According to r2SCAN, Ti6AlPb in P-6m2 (remark: doubtful: the average over energy may be far from the value at the Fermi level itself, and can even change the other way) has an average DOS within approximately ±0.2 eV of the Fermi level of 0.807 states/eV per atom.
According to optB86b-vdW, BaSrTa2O6 in P4/mmm, tetragonal has an average DOS within approximately ±0.2 eV of the Fermi level of 0.246 states/eV per atom.
According to vdW-DF, Ta3SiC in Cmcm has an average DOS within approximately ±0.2 eV of the Fermi level of 0.434 states/eV per atom.
At the PBEsol level, Pd2Al in P6_3/mmc, hexagonal shows an average DOS within approximately ±0.2 eV of the Fermi level of 0.279 states/eV per atom, a Voigt–Reuss–Hill shear modulus of 48.70 GPa, an E_VRH of 134.1 GPa, an elastic modulus C11 of 267.2 GPa, an elastic modulus C12 of 193.7 GPa and an elastic modulus C13 of 104.4 GPa.
At the r2SCAN level, TiNb4N5 in C2/m, monoclinic shows an average DOS within approximately ±0.2 eV of the Fermi level of 0.408 states/eV per atom.
At the LDA level, PdCo3SiGe3 in Cm (-2.4% biaxial strain in the (100) plane) shows an average DOS within approximately ±0.2 eV of the Fermi level of 0.514 states/eV per atom.
At the LDA level, IrPdSi in P4/nmm, tetragonal (using the IrNiSi cell parameters) shows an average DOS within approximately ±0.2 eV of the Fermi level of 0.553 states/eV per atom.
According to r²SCAN+rVV10, SrCuSb in P6_3/mmc, hexagonal (using the CaCuSb cell parameters) has an average DOS within approximately ±0.2 eV of the Fermi level of 0.054 states/eV per atom.
According to PBEsol+D3(BJ), Sr5Ba in P4/mmm, tetragonal (using the Sr5Ca cell parameters) has an average DOS within approximately ±0.2 eV of the Fermi level of 1.039 states/eV per atom.
According to r²SCAN+SOC, Ca2MgPd4Ga3 in P-4m2 has an average DOS within approximately ±0.2 eV of the Fermi level of 0.412 states/eV per atom.
At the PBEsol level, CrCo2CuN in P4/mmm, tetragonal shows an average DOS within approximately ±0.2 eV of the Fermi level of 0.957 states/eV per atom, a spin polarization P close to the Fermi level of -8.58 %, a max. atomic spin moment m_s of 1.687 Bohr magnetons, a magnetocrystalline anisotropy energy (positive for an easy axis) of 0.007 meV/atom, a K_u of 0.113 MJ/m³ and an orbital magnetic moment of the most magnetic element of -0.012 Bohr magnetons.
According to r2SCAN, RuCoNiCu2Al5 in Amm2 (-2.4% uniaxial strain along [001]) has an average DOS within approximately ±0.2 eV of the Fermi level of 0.243 states/eV per atom, a spin polarization P close to the Fermi level of 11.74 % and a max. atomic spin moment m_s of 0.707 Bohr magnetons.
According to v2-sregTM, B4NP2Sb in Pmm2, orthorhombic has an average DOS within approximately ±0.2 eV of the Fermi level of 0.050 states/eV per atom.
According to r2SCAN, Mo6Co in R-3m, rhombohedral (under 1.5 GPa pressure) has an average DOS within approximately ±0.2 eV of the Fermi level of 0.689 states/eV per atom, a spin polarization P close to the Fermi level of 6.73 % and a max. atomic spin moment m_s of 1.877 Bohr magnetons.
At the HSE06 level, UNi4Al in F-43m, cubic (+3% isotropic strain within the (001) plane) shows an average DOS within approximately ±0.2 eV of the Fermi level of 0.634 states/eV per atom, an energy relative to the unstrained structure of 14.95 meV/atom and a mean biaxial stress (tension positive) of 5.829 GPa.
According to LAK, B19 MoRh in Pmma, orthorhombic (-2.4% axial strain in the [100] direction) has an average DOS within approximately ±0.2 eV of the Fermi level of 0.810 states/eV per atom and a ⟨v_F⟩ of 4.949 10⁵ m/s.
According to LAK, Mg2ZrAu2Ga2 in R-3m has an average DOS within approximately ±0.2 eV of the Fermi level of 0.376 states/eV per atom.
At the HISS level, Np3Tl in Pm-3m, cubic shows an average DOS within approximately ±0.2 eV of the Fermi level of 0.551 states/eV per atom, a spin polarization P close to the Fermi level of 34.18 % and a max. atomic spin moment m_s of 4.374 Bohr magnetons.
According to PBEsol, alpha-MoB2 (-1% axial strain in the [1-100] direction) has an average DOS within approximately ±0.2 eV of the Fermi level of 0.480 states/eV per atom, a ⟨v_F⟩ of 6.589 10⁵ m/s, an energy relative to the unstrained structure of 1.389 meV/atom and a uniaxial normal stress (compression negative) of -5.019 GPa.
At the r2SCAN level, RePd5 in Cmmm, orthorhombic (biaxially strained by +2.4% in the (001) plane, cell otherwise fixed) shows an average DOS within approximately ±0.2 eV of the Fermi level of 0.897 states/eV per atom and a mean biaxial stress (tension positive) of 9.662 GPa.
According to SOGGA11, Sr2NdRuO6 in Fm-3m, cubic (remark: doubtful) has an average DOS within approximately ±0.2 eV of the Fermi level of 0.891 states/eV per atom, a spin polarization P close to the Fermi level of 58.00 % and a max. atomic spin moment m_s of 2.151 Bohr magnetons.
At the HSE06 level, InB2NSb2 in P3m1, trigonal shows an average DOS within approximately ±0.2 eV of the Fermi level of 0.056 states/eV per atom, a Voigt–Reuss–Hill shear modulus of 67.89 GPa, an E_VRH of 167.3 GPa, an elastic modulus C11 of 215.2 GPa, an elastic modulus C12 of 57.75 GPa and an elastic modulus C13 of 38.45 GPa.
At the rVV10 level, Hf2Ta3N4 in P-3m1 shows an average DOS within approximately ±0.2 eV of the Fermi level of 0.304 states/eV per atom.
According to PBEsol+D3(BJ), Sr3Zn4Si2 in C2/m, monoclinic (under 1.5 GPa pressure) has an average DOS within approximately ±0.2 eV of the Fermi level of 0.456 states/eV per atom.